Compound	Symmetry	Case	Method	Volume [Å³/atom]
Ag₂PdAl	P3m1	at 2.5 GPa	PBEsol	15